Calculated properties

CuMg2AlTe4 in I-4, No. 82 (light: 450, lifetime: 1, gap: G0W0, bands: semilocal) was studied in AMSET (on r2SCAN's bands), where its mobility of electrons in the cell equals 462.1 cm²/(V s) and its mobility of holes in the cell equals 49.8 cm²/(V s).
Within r2SCAN, Y2MnNi in I41md, No. 109 is found to have a density of 5.41 g/cm³, an energy above competing phases of 66 meV/atom, a cohesive energy of 4.19 eV/atom and a states at Fermi level of 0.88 per eV per atom.
BaYO(BO3) in Amm2 was studied in HSE06, where its volume equals 14.5 Å³ per atom.
SrMnN2 in I-42d was studied in r2SCAN, where its volume equals 14.1 Å³ per atom.
Within r2SCAN, Sr5PtC2S2 in P3m1 is found to have a net moment of 0.00 μB per atom.
Within r2SCAN, BaInNb2N5 in Pna21, No. 33 is found to have an energy of formation of -0.88 eV per atom.
Cr3Co2SiC in Fd-3m was studied in PBEsol, where its largest atomic moment equals 0.67 μB, its magnetisation equals 0.38 T, its size of the spin polarisation at Fermi level equals 12 % and its lead of parallel spins over the best other order equals 9 meV per magnetic atom.
Within r2SCAN, Fe2B3 in Cmcm, No. 63 is found to have a bulk modulus of 220 GPa.
Within r2SCAN+rVV10, BiAlO4 in I41md, No. 109 is found to have a shear modulus of 89 GPa and a Young's modulus of 230 GPa.
Hf2Ti3C4 in C2/m, No. 12 was studied in r2SCAN, where its energy of formation equals -0.94 eV per atom.
Mg2MnAl3 in R-3m was studied in r2SCAN, where its shear modulus equals 55 GPa and its Young's modulus equals 132 GPa.
Within r2SCAN+U+rVV10, clinopyroxene ZnSiO3 in C2/c (no spin) is found to have an energy of formation of -2.54 eV per atom. In the lab, ZnSiO3 (monoclinic, C2/c) shows a formation enthalpy of -1262 kJ/mol (298 K).